Calculated properties

When a neutral germanium-site vacancy (site 1 of 3) in tetragonal La2Pt3InGe4 (P-4m2) (30-atom simulation cell, with respect to the elemental phases) is calculated with HSE06 (remark: doubtful: it includes the strain energy of another functional's geometry), the formation energy E_f is 1.7 eV.
We ran HSE06 on trigonal FeMn2CoNi8 (P-31m) and found that its mean density of states in a window of roughly ±0.4 eV centred on EF is 0.392 states/eV per atom, its spin polarization around the Fermi energy is -44.28 % and its highest spin magnetic moment among all atomic sites is 4.031 Bohr magnetons.
We ran HSE06 on the (10-10) surface of Co2NiGa3 (P-3m1) (10.5 Å film) and found that its theoretical energy band gap is 0.0 eV.
We ran OFR2 on a neutral Se vacancy (next to 6 Sc) in CaSc4Se5 (C2/m) (30-atom cell) and found that its mean density of states in a window of roughly ±0.4 eV centred on EF is 0.555 states/eV per atom.